RPBE on r2SCAN+rVV10 geometries run on short-circuited TiC(111)/HfO2(001)/TiC(111) capacitor with a polar Pca2_1 film and C-terminated electrodes, 8 cation planes thick, rock-salt TiC strained to fit the film, single domain, polarization counted from cubic fluorite (remark: the same calculation in HSE06 missed its lab check; an electrode reconstructed; an interface reacted) finished: electron barrier height for polarization directed away from the interface = 1.68 eV, electron barrier height for polarization directed toward the interface = 2.84 eV, p-type SBH (polarization away from the interface) = 2.99 eV, hole injection barrier at the electrode to which the polarization points = 1.83 eV
r2SCAN+rVV10 with PBEsol's Born charges and ε∞ run on Mg/Ta-substituted SrZrO3 in the perovskite structure (1 Zr-site Mg and 2 Zr-site Ta per 8 f.u.), lowest arrangement found, stress-free, space group P-1, pseudocubic axes a ≤ b ≤ c, single domain at 0 K and fixed strain (remark: this method missed its lab check) finished: lowest principal static k-value = 32.0, principal static dielectric constant ε_2 (ε_1 ≤ ε_2 ≤ ε_3) = 34.3, highest principal value of the static permittivity tensor = 46.1
HSE06 on r2SCAN geometries run on Si [Fd-3m], Zr on Si's site at the Lomer edge dislocation, Burgers vector 1/2⟨110⟩, line along ⟨110⟩, glide plane (001), core structure: 5/7 ring, one defect per 15.4 Å of line (remark: not checked against measurements; the crystal between the cell's cores is strongly sheared) finished: ground-state charge of the core-segregated defect with E_F at the middle of the band gap = 0.00 e, equilibrium charge state q in the bulk for E_F = E_VBM + E_g/2 = 0.00 e
r2SCAN+rVV10 run on Zn/Ta co-substituted anatase TiO2 with 2 Zn and 4 Ta on the Ti sublattice per 12 f.u., lowest arrangement found, stress-free (remark: this method missed its lab check; these methods wrongly put other TiO2 phases below rutile) finished: energy relative to rutile = 39.5 meV per formula unit
PBEsol run on polar orthorhombic (Pca21) ZrO2 with Sr on 6.25% of the cation sites and compensating vacancies on 3.12% of the O sites, (111) film at 0% biaxial strain, one quasi-random Zr30Sr2O62 cell, lowest unconstrained path found for polarization reversal in 32 formula units (remark: not checked against measurements) finished: transition-state energy for polarization switching, relative to the initial polar state = 25.7 meV per formula unit
r2SCAN run on β-Ga2O3 (space group C2/m) doped with 1.6×10²¹ cm⁻³ Pb (4.17% substitution on the Ga sublattice), periodic array of neutral dopants, site beside 6 O, at the undoped r2SCAN lattice, site symmetry m, no spin-orbit coupling (remark: not checked against measurements; another form is close in energy, and other methods may prefer it; its carriers are neither clearly free nor bound) finished: change in VBM energy due to doping, with the host atom cores as reference = -0.015 eV, fraction of spectral weight preserved at the valence band edge = 91 %, Pb-projected weight of the valence-band edge = 0.3 %, minority-spin VBM minus majority-spin VBM = 0.032 eV
ωB97M-V/SMD//B3LYP-D4 run on second transition state of water attack on the SiGe model cluster GeH2(SiH3)-OH in aqueous solution (Ge–O cleavage pathway), 3 further explicit waters, in pure water, associative path; at this point: Ge-O breaks and 2 H transfers finished: Ge–O(leaving group) Wiberg bond index = 0.28, net atomic charge of the germanium centre from intrinsic atomic orbitals = 0.61 e, leaving O atom charge (IAO) = -0.73 e
PBEsol on HSE06 geometries run on α-Al2O3 [R-3c], F on O's site next to F on O's site, charge -1, spin 1/2, about C1 symmetry, nucleus: O with 4 Al at 1.80 to 2.06 Å, 2.97 Å from the atom with the most spin (remark: this charge is never the stable one; the sign means little, as η is near 1) finished: ¹⁷O NQCC = 2.18 MHz
HSE06-D3(BJ)//r2SCAN+rVV10 with a ωB97M-V cluster correction run on β-Si3N4(0001) with 6.0 NH2 and 6.0 NH per nm², reaction N-H* + Si(NCO)4 → N-Si(NCO)3* + HNCO (first ligand exchange), 1.50 nm² cell (remark: not checked against measurements) finished: adsorption energy prior to reaction (negative values indicate binding) = -0.78 eV, E_rxn (non-interacting reactants to non-interacting products) = -0.62 eV, energy of the adsorbed products relative to the separated reactants, prior to desorption = -1.13 eV, desorption energy of the gaseous byproduct = 0.51 eV
RPBE//r2SCAN+rVV10 run on initially bare tetragonal SrTiO3(001), SrO-ended, after replacing 2.5 O per nm² by 2 Br each, reaction O(surface) + Br2(g) → 2 Br(surface) + 1/2 O2(g), 1.21 nm² cell (remark: not checked against measurements; a rebuilt layer, which a real surface needn't reach) finished: mean ΔE_rxn from zero up to this coverage = -1.46 eV
HSE06 on r2SCAN geometries run on gallium arsenide [F-43m], Li interstitial at the Ga core of the perfect 60° dislocation, Burgers vector 1/2⟨110⟩, line along ⟨110⟩, glide plane (111), core structure: glide set, with a 5/7 ring and a single period, one defect per 16.0 Å of line (remark: the same calculation in r2SCAN missed its lab check in Si; includes the potential of a charged line, which depends on the cell) finished: defect–dislocation binding energy at E_F = E_V + 0.17 eV, positive for attraction = 0.03 eV, defect–dislocation binding energy at E_F = E_V + 1.08 eV, positive for attraction = 0.58 eV
RPBE//r2SCAN+rVV10 run on diamond(100)-(2×1), with one H on each dimer atom, after adsorbing 2.0 O per nm², removal of one surface atom as CO(g), 1.01 nm² cell (remark: not checked against measurements; a rebuilt layer, which a real surface needn't reach; an upper bound) finished: ΔE_rem (minimum over sites found, any ligands supplied by the surface) = 2.59 eV
rev-vdW-DF2 run on antimony substituting for boron next to an adsorbed hydrogen atom in suspended monolayer h-BN (remark: such values missed their lab check) finished: trap level E_t − E_v (+/0) = 0.85 eV, Fermi-level position of the +1/0 charge-state transition, with the vacuum level as zero = -5.12 eV, trap level E_t − E_v (0/-) = 3.53 eV, Fermi-level position of the 0/-1 charge-state transition, with the vacuum level as zero = -2.44 eV
binary-encounter-Bethe (BEB) theory on G0W0 levels//ωB97X-D3(BJ) run on gaseous SnCl3(OAc), name: (acetato)trichlorotin (remark: not checked against measurements) finished: total EI cross section (12 eV) = 0.0447 Å², total EI cross section (15 eV) = 2.17 Å², total EI cross section (20 eV) = 6.74 Å², total EI cross section (30 eV) = 13.5 Å², total EI cross section (50 eV) = 19.1 Å², total EI cross section (70 eV) = 20.4 Å²
PBEsol run on (101) surface of α-cristobalite SiO2 with 4.9 Q³ silanols/nm², band of the O-H stretch of OH bonded to B (one mode per cell) at the reacting site before the step B-O-H* + Hf(NMe2)4 → B-O-Hf(NMe2)3* + HNMe2 (earlier: BCl3 binds at O-H and loses Cl as HCl, then H2O replaces the grafted group's Cl with OH, releasing HCl (twice)), 1.6 nm² cell (remark: not checked against measurements; rough, from few k-points) finished: in-plane infrared intensity I_x + I_y per cell = 51 km/mol
r2SCAN+rVV10 run on tetragonal (P42/nmc) HfO2 with La on 3.12% of the cation sites and V on 3.12% of the cation sites, stress-free, one quasi-random Hf30LaVO64 cell (remark: this method missed its lab check; the tetragonal cell is distorted, and is tetragonal only on average) finished: energy relative to the polar orthorhombic Pca2_1 phase = 26.7 meV per formula unit
HSE06 run on 4H-SiC [P63mc], S on C's site next to S on C's site, 4H polytype, charge +1, spin 1/2, on the hexagonal site of C and the quasi-cubic site of C, about Cs symmetry, nucleus: S with 4 Si at 2.12 to 2.29 Å, part of the defect, 2.29 Å from the atom with the most spin (remark: the isotropic part lacks core polarization) finished: smallest-magnitude principal value of the ³³S hyperfine tensor = 45.8 MHz, principal component of A(³³S) with the second-largest magnitude = 45.9 MHz, sulfur-33 hyperfine interaction principal value of greatest magnitude = 48.8 MHz
PBEsol ΔSCF on HSE06 geometries run on amorphous HfO2/amorphous Al2O3 heterostructure, O atom (bonded to 2 Al at 1.70 to 1.76 Å with an angle of 145°; 4.4 Å from the defect's centre; 5.5 Å into the amorphous Al2O3 from the other interface) at an O vacancy (charge 0; 4.2 Å into the amorphous Al2O3 from the interface) in a stack (remark: atoms' shifts narrowly missed their lab check; one small model of the interface) finished: core-hole screening contribution to the O 1s shift with respect to the same atom in the absence of the defect = 0.00 eV
rev-vdW-DF2 run on Cu(cyclo[CCH2CH2CHCHCH2CH2CH])(hfac) adsorbed on Al/Cu-terminated θ-CuAl2(101), hfac: hexafluoroacetylacetonate (remark: this method missed its lab check) finished: formation energy E_f with respect to solid copper and gaseous CH4, H2O, HF and H2 = 15.90 eV
r2SCAN with HSE06 band edges + a hydrogenic model with r2SCAN's band mass run on Ga7AlAs8 [F-43m], Mg_{Ga}, an ordered alloy, on the 24g site with 4 As neighbours at a mean 2.46 Å (remark: spin-orbit coupling matters here, and is left out; this method missed its lab check) finished: trap level E_t − E_v (0/-) = 0.04 eV, trap depth E_c − E_t (0/-) = 1.45 eV
HSE06 ΔSCF run on Al0.25Ga0.75N capped with Si3N4 on its polar surfaces, Si atom (bonded to 4 N at 1.66 to 1.87 Å; 1.8 Å from the defect's centre; 2.9 Å into the amorphous Si3N4 from the interface at the N face (000-1) of Al0.25Ga0.75N) at an N vacancy (charge +1; 2.3 Å into the amorphous Si3N4 from the interface at the N face (000-1) of Al0.25Ga0.75N) in a stack (remark: atoms' shifts narrowly missed their lab check; one small model of the interface; includes a wider rearrangement of the stack; a bond of the stack has broken; a lower structure may be missing; the frozen core made Si's shifts 12% too large in test molecules) finished: Si 2p BE shift vs. the same atom without the defect = -0.04 eV
PBEsol on rescaled r2SCAN geometries run on titanium disilicide [Cmcm], bound S–vacancy pair, with the vacancy on the Ti site, (remark: not checked against measurements) finished: log₁₀ c_v for 50% S trapping at 100 °C (c_v in vacancies per host atom) = -42.7, log₁₀ c_v for 50% S trapping at 400 °C (c_v in vacancies per host atom) = -23.8, log₁₀ c_v for 50% S trapping at 800 °C (c_v in vacancies per host atom) = -15.1
optB88-vdW on rev-vdW-DF2 geometries run on bare (110)-oriented tungsten surface, ordered monolayer of the carboxylic acid C13H23F3O2 (R-COOH → RCOO* + ½ H2, R = 12,12,12-trifluorododecyl) (remark: this kind of calculation missed its lab check; at one density or more, a carboxylate has bent over, and binds through its carbon too) finished: surface coverage that minimizes the energy per molecule (out of 3.54, 4.04 and 4.72) = 3.54 molecules/nm²
r2SCAN run on an extra Br atom in amorphous TiSi, in one cell, at the most stable site, with nearby atoms Ti 2.53, Ti 2.56, Ti 2.56, Ti 2.62, Ti 2.70, Ti 2.71, Ti 3.23 Å away (remark: a most stable site has a host atom moved to another place, and a lower one may have been missed; a learned potential made the glass) finished: Br Bader charge = -0.94 e, partial atomic volume Ω_Br (rough estimate) = 25.4 Å³, Δr_max over all host atoms (found for Si) = 4.02 Å